Q: What does DFT (PBEsol) give for lanthanum niobium silicide (LaNbSi₃) (P6₃/mmc) (wavelength: 633, thickness: 10)?
A: The mean absorption cross section per unit volume of a small sphere in water at wavelengths from 400 to 700 nm is 8.9 μm² per μm³, the mean absorption cross section per unit volume of a small sphere in water at wavelengths from 700 to 1350 nm is 3.9 μm² per μm³ and the ⟨ε2^inter⟩ (λ = 800–2500 nm) is 22.7.

Task: estimate the DFT (PBEsol) result for platinum mercury phosphide (Pt₅HgP) (P4/mmm) (wavelength: 633, thickness: 10).
Answer: mean absorption cross section per unit volume of a small sphere in water at wavelengths from 400 to 700 nm 15.1 μm² per μm³, mean absorption cross section per unit volume of a small sphere in water at wavelengths from 700 to 1350 nm 4.2 μm² per μm³ and ⟨ε2^inter⟩ (λ = 800–2500 nm) 48.4

Q: What does DFT (r2SCAN) give for hafnium manganese germanide (HfMnGe) (Pnma)?
A: The mean absorption cross section per unit volume of a small sphere in water at wavelengths from 400 to 700 nm is 13.2 μm² per μm³.

Q: What does DFT (r2SCAN) give for Co2HfAl (Fm-3m)?
A: The mean absorption cross section per unit volume of a small sphere in water at wavelengths from 400 to 700 nm is 10.7 μm² per μm³.

Task: estimate the DFT (r2SCAN) result for calcium gold phosphide (CaAuP) (P6₃/mmc).
Answer: mean absorption cross section per unit volume of a small sphere in water at wavelengths from 400 to 700 nm 11.8 μm² per μm³

Q: What does r2SCAN+rVV10 give for Sb₈S₃ (R3̄m)?
A: The mean absorption cross section per unit volume of a small sphere in water at wavelengths from 400 to 700 nm is 8.1 μm² per μm³.

Q: What does DFT (r2SCAN) give for CrAl₆ intermetallic (Cmcm) (wavelength: 633, thickness: 10)?
A: The mean absorption cross section per unit volume of a small sphere in water at wavelengths from 400 to 700 nm is 7.1 μm² per μm³, the mean absorption cross section per unit volume of a small sphere in water at wavelengths from 700 to 1350 nm is 3.27 μm² per μm³ and the ⟨ε2^inter⟩ (λ = 800–2500 nm) is 48.2.

Q: What does DFT (r2SCAN) give for CaCu₃Mn₂Ru₂O₁₂ (Pn3̄) (wavelength: 633, thickness: 10)?
A: The mean absorption cross section per unit volume of a small sphere in water at wavelengths from 400 to 700 nm is 15.5 μm² per μm³, the mean absorption cross section per unit volume of a small sphere in water at wavelengths from 700 to 1350 nm is 6.6 μm² per μm³ and the ⟨ε2^inter⟩ (λ = 800–2500 nm) is 8.6.

Task: estimate the DFT (PBEsol) result for Ca₃Pd₂Ga₂ intermetallic (Pbcm) (wavelength: 633, thickness: 10).
Answer: mean absorption cross section per unit volume of a small sphere in water at wavelengths from 400 to 700 nm 34.5 μm² per μm³, mean absorption cross section per unit volume of a small sphere in water at wavelengths from 700 to 1350 nm 4.1 μm² per μm³ and ⟨ε2^inter⟩ (λ = 800–2500 nm) 46.3

Task: estimate the DFT (PBEsol) result for Sc₂Mo intermetallic (I4/mmm) (wavelength: 633, thickness: 10).
Answer: mean absorption cross section per unit volume of a small sphere in water at wavelengths from 400 to 700 nm 14.6 μm² per μm³, mean absorption cross section per unit volume of a small sphere in water at wavelengths from 700 to 1350 nm 5.5 μm² per μm³ and ⟨ε2^inter⟩ (λ = 800–2500 nm) 34.9

Q: What does r2SCAN+rVV10 give for YPtBi intermetallic (F4̄3m)?
A: The mean absorption cross section per unit volume of a small sphere in water at wavelengths from 400 to 700 nm is 10.8 μm² per μm³.

Q: What does DFT (PBEsol) give for indium niobium nitride (InNb₃N₄) (Pm3̄m) (wavelength: 633, thickness: 10)?
A: The mean absorption cross section per unit volume of a small sphere in water at wavelengths from 400 to 700 nm is 35.3 μm² per μm³, the mean absorption cross section per unit volume of a small sphere in water at wavelengths from 700 to 1350 nm is 1.23 μm² per μm³ and the ⟨ε2^inter⟩ (λ = 800–2500 nm) is 35.3.